Calculated properties

Within r²SCAN with semicore states, an O atom (bonded to 4 Zn at 1.96 to 2.14 Å) in a-InZnO (In:Zn = 1:3) (defect-free, quenched sample 3) (remark: such values missed their lab check; a learned potential made the glass; the sign means little, as η is near 1) is found to have a ¹⁷O NMR quadrupolar coupling parameter C_Q of -2.21 MHz.

Disorder due to antisite defects in Ti-Al compound TiAl in #123 (long-range order parameter 0.75, where 1 is ordered and 0 random) was studied in PBEsol, where its rms displacement u_rms of atoms from their lattice sites equals 0.06 Å and its largest principal strain against the perfect crystal at equal volume (in any cell, uncertain by up to 2 points) equals 1.1 %.